Calculated properties

- adsorption system BH2OC(CH3)(CHC(CH3)(O)) on iridium (111): r²SCAN+rVV10//rev-vdW-DF2 (remark: the same calculation in rev-vdW-DF2 missed its lab check on binding energies; some starts fell apart, so it may be short-lived) harmonic ΔG_ads at 200 °C, 10 Pa -1.35 eV, harmonic ΔG_ads at 300 °C, 10 Pa -1.05 eV, harmonic ΔG_ads at 400 °C, 10 Pa -0.76 eV